Calculations on cubic HfCuNiAl intermetallic (space group F4̄3m, no. 216) with DFT-PBEsol yield a density of states within about 0.2 eV of the Fermi level of 0.437 states/eV per atom, a mean Fermi velocity of 4.187 10⁵ m/s, a shear modulus (Hill average) of 55.30 GPa, a Young's modulus (Hill average) of 148.9 GPa, an elastic constant C11 of 211.0 GPa and an elastic constant C12 of 136.8 GPa.